We ran r2SCAN on niobium(IV) oxide (space group I4_1/amd) and found that its ε2^inter(3 eV) is 1.9 and its ε2^inter(5 eV) is 4.2.
When Cu5HfSc4 (space group P4/mmm) is calculated with r2SCAN, the ε2^inter(3 eV) is 8.2 and the ε2^inter(5 eV) is 7.4.